Computed values

According to PBEsol, tetragonal La2Pd2Tl in P4/mbm (remark: doubtful) has an electronic density of states near the Fermi level (within about 0.2 eV) of 0.556 states/eV per atom.
According to MACE-MPA-0 (machine-learned potential), orthorhombic MgMn3SeTe3 in Amm2 (remark: not the ground state) has a frequency of the lowest Γ-point optical mode (negative values denote imaginary frequencies) of 30.96 cm^-1.
At the non-SCC DFTB+LJ (tight binding) level, hexagonal BN (uniaxial [1-100] strain of +1.5%) (remark: doubtful) shows a harmonic average of the effective mass of holes over crystal directions of 0.960 mₑ.
According to r²SCAN+D3(BJ), orthorhombic TlOI in Pmmn has a shear modulus (VRH average) of 13.24 GPa, a VRH Young's modulus of 34.78 GPa and a polycrystalline Poisson's ratio ν (Hill average) of 0.314.
According to r²SCAN-L, monoclinic Sr2ZnO2I2 in C2/m has an electron effective mass of 0.37 mₑ.
According to r2SCAN, orthorhombic Ba2ZnAl in Imm2 (-2.25% biaxial (100) strain at constant perpendicular cell length) has an average in-plane stress (σ_xx + σ_yy)/2 (tensile > 0) of -1.743 GPa.
According to PBEsol, monoclinic Ca2Au2Ga3Al in Cm (under 4 GPa) has a volume per atom of 18.5 A^3/atom.
According to SCAN, cubic RbBaP in F-43m has a computed smallest valence-to-conduction band gap at the same k-point of 1.413 eV.
According to r2SCAN, orthorhombic RuRhAl4 in Cmmm has a volume per atom of 13.8 A^3/atom.
At the PET-OMat-S (machine-learned potential) level, trigonal W2IrCo2Si4 in P3m1 shows a ΔE_f of -0.21 eV/atom.
At the v2-sregTM level, Fe4Co4PtNi in Amm2 (at 15 GPa) shows an electronic density of states near the Fermi level (within about 0.2 eV) of 0.886 states/eV per atom, a spin polarisation near the Fermi level of -31.87 % and a highest spin magnetic moment among all atomic sites of 2.618 μB.
At the r2SCAN level, tetragonal Rh3NiAl4 in P4/mmm shows an a-axis length of 2.967 Å, a lattice constant c of 11.69 Å, a ρ of 7.671 g/cm^3 and a ⟨d_NN⟩ of 2.547 Å.
According to HSE06, tetragonal Sn2CrTe2F2 in P-4m2 (biaxial ε_∥ = +3%, (001) plane) (remark: not the ground state) has a computed electronic band gap of 0.00 eV.
According to MACE-MPA-0 (machine-learned potential), orthorhombic Ga2GeTe in Aem2 has an isotropic aggregate V_S of 1.917 km s⁻¹ and a θ_D^el of 211.6 K.
According to r2SCAN, tetragonal Fe3CoNi12 in P4/mmm has a total magnetic moment per atom of 1.25 μ_B/atom.
According to HSE06, tetragonal Na2LiSbSe4 in I-4 (in the unit cell of Na2LiPSe4) has a ⟨d_NN⟩ of 2.611 Å and a ⟨d⟩ from the Sb site to its 4 NNs of 2.463 Å.